DFT results

r²SCAN+rVV10, with faces that a learned potential relaxed and DFT didn't gives Sn5Se9 (R-3m, no. 166) a formation energy of a 5 nm particle, from slabs that a learned potential relaxed and DFT didn't of -0.335 eV per atom.
PBEsol, with faces that a learned potential relaxed and DFT didn't gives La2BiTaO7 (C222_1, no. 20) a formation energy of a 5 nm particle, from slabs that a learned potential relaxed and DFT didn't of -2.759 eV per atom.
r²SCAN+D4, with faces that a learned potential relaxed and DFT didn't gives Y8C3 (R-3m) a formation energy of a 5 nm particle, from slabs that a learned potential relaxed and DFT didn't of -0.065 eV per atom.
r²SCAN, with faces that a learned potential relaxed and DFT didn't predicts that ZnGa2GeAs4 (I-42m) has a formation energy of a 5 nm particle, from slabs that a learned potential relaxed and DFT didn't of -0.178 eV per atom.
r²SCAN+U, with faces that a learned potential relaxed and DFT didn't gives SrNiO3 (P-3c1) a formation energy of a 5 nm particle, from slabs that a learned potential relaxed and DFT didn't of -1.753 eV per atom.
r²SCAN+rVV10, with faces that a learned potential relaxed and DFT didn't predicts that CaLaAsTe (P4/mmm, no. 123) (face: (0 0 1)) has a formation energy of a 5 nm particle, from slabs that a learned potential relaxed and DFT didn't of -1.641 eV per atom.
r²SCAN+rVV10, with faces that a learned potential relaxed and DFT didn't gives In5As3Te2 (P3m1, no. 156) a formation energy of a 5 nm particle, from slabs that a learned potential relaxed and DFT didn't of -0.213 eV per atom.
r²SCAN, with faces that a learned potential relaxed and DFT didn't gives La5Pb3O (I4/mcm, no. 140) (face: (0 0 1)) a formation energy of a 5 nm particle, from slabs that a learned potential relaxed and DFT didn't of -1.122 eV per atom.
PBEsol, with faces that a learned potential relaxed and DFT didn't predicts that ZrGeO4 (I41/a) has a formation energy of a 5 nm particle, from slabs that a learned potential relaxed and DFT didn't of -2.507 eV per atom.
r²SCAN, with faces that a learned potential relaxed and DFT didn't predicts that LaCu2AlSe4 (P3_121, no. 152) has a formation energy of a 5 nm particle, from slabs that a learned potential relaxed and DFT didn't of -0.989 eV per atom.
r²SCAN, with faces that a learned potential relaxed and DFT didn't gives Cs3Na2Ti8O18 (C2/m, no. 12) a formation energy of a 5 nm particle, from slabs that a learned potential relaxed and DFT didn't of -2.929 eV per atom.
r²SCAN+rVV10, with faces that a learned potential relaxed and DFT didn't predicts that BaHgZn3Te5 (P2_13, no. 198) has a formation energy of a 5 nm particle, from slabs that a learned potential relaxed and DFT didn't of -0.614 eV per atom.
r²SCAN, with faces that a learned potential relaxed and DFT didn't gives KPt2Ge (I4/mcm, no. 140) (face: (0 0 1)) a formation energy of a 5 nm particle, from slabs that a learned potential relaxed and DFT didn't of -0.121 eV per atom.
r²SCAN+U, with faces that a learned potential relaxed and DFT didn't predicts that Rb3Li3Fe2F12 (Ia-3d, no. 230) has a formation energy of a 5 nm particle, from slabs that a learned potential relaxed and DFT didn't of -2.879 eV per atom.
r²SCAN, with faces that a learned potential relaxed and DFT didn't gives NaLi2In4Rh5F30 (P-3, no. 147) a formation energy of a 5 nm particle, from slabs that a learned potential relaxed and DFT didn't of -2.274 eV per atom.
r²SCAN, with faces that a learned potential relaxed and DFT didn't gives Bi3O4Cl (I23, no. 197) a formation energy of a 5 nm particle, from slabs that a learned potential relaxed and DFT didn't of -1.234 eV per atom.
r²SCAN, with faces that a learned potential relaxed and DFT didn't gives NbCo4Zn4 (I4/mmm, no. 139) a formation energy of a 5 nm particle, from slabs that a learned potential relaxed and DFT didn't of 0.148 eV per atom.
r²SCAN, with faces that a learned potential relaxed and DFT didn't predicts that NaMgWN3 (Pca21) has a formation energy of a 5 nm particle, from slabs that a learned potential relaxed and DFT didn't of -0.672 eV per atom.
r²SCAN+rVV10, with faces that a learned potential relaxed and DFT didn't gives fcc La (Fm-3m, no. 225) a formation energy of a 5 nm particle, from slabs that a learned potential relaxed and DFT didn't of 0.269 eV per atom.
PBEsol, with faces that a learned potential relaxed and DFT didn't predicts that Dy5Si3O12N (P63/m) has a formation energy of a 5 nm particle, from slabs that a learned potential relaxed and DFT didn't of -3.071 eV per atom.
PBEsol, with faces that a learned potential relaxed and DFT didn't gives Ir3Ge7 (Im-3m, no. 229) a formation energy of a 5 nm particle, from slabs that a learned potential relaxed and DFT didn't of -0.138 eV per atom.
r²SCAN+rVV10, with faces that a learned potential relaxed and DFT didn't predicts that La5AgS8 (I-4) has a formation energy of a 5 nm particle, from slabs that a learned potential relaxed and DFT didn't of -2.102 eV per atom.
r²SCAN, with faces that a learned potential relaxed and DFT didn't gives Fe5Sb4 (I4/m) a formation energy of a 5 nm particle, from slabs that a learned potential relaxed and DFT didn't of 0.226 eV per atom.
r²SCAN, with faces that a learned potential relaxed and DFT didn't gives HfTa3C4 (Pm-3m, no. 221) a formation energy of a 5 nm particle, from slabs that a learned potential relaxed and DFT didn't of -0.580 eV per atom.
r²SCAN, with faces that a learned potential relaxed and DFT didn't gives Ru2ZnSi (Fm-3m, no. 225) a formation energy of a 5 nm particle, from slabs that a learned potential relaxed and DFT didn't of -0.122 eV per atom.
PBEsol, with faces that a learned potential relaxed and DFT didn't gives LiTl8YCu6F24 (Pm-3, no. 200) a formation energy of a 5 nm particle, from slabs that a learned potential relaxed and DFT didn't of -1.863 eV per atom.
r²SCAN, with faces that a learned potential relaxed and DFT didn't predicts that Sc3Ni8Si4 (Fm-3m, no. 225) has a formation energy of a 5 nm particle, from slabs that a learned potential relaxed and DFT didn't of -0.515 eV per atom.
r²SCAN, with faces that a learned potential relaxed and DFT didn't gives Ti8CdB14Sb (P3m1, no. 156) a formation energy of a 5 nm particle, from slabs that a learned potential relaxed and DFT didn't of -0.813 eV per atom.
r²SCAN, with faces that a learned potential relaxed and DFT didn't gives Ta4AgSe2 (I4/mmm) a formation energy of a 5 nm particle, from slabs that a learned potential relaxed and DFT didn't of -0.136 eV per atom.
r²SCAN+rVV10, with faces that a learned potential relaxed and DFT didn't predicts that HgZnSn2P4 (I-4, no. 82) has a formation energy of a 5 nm particle, from slabs that a learned potential relaxed and DFT didn't of 0.034 eV per atom.
r²SCAN+rVV10, with faces that a learned potential relaxed and DFT didn't predicts that GeTa2O6 (C2/c) has a formation energy of a 5 nm particle, from slabs that a learned potential relaxed and DFT didn't of -2.634 eV per atom.
PBEsol, with faces that a learned potential relaxed and DFT didn't predicts that CdB14As4P12 (P-42m, no. 111) has a formation energy of a 5 nm particle, from slabs that a learned potential relaxed and DFT didn't of -0.155 eV per atom.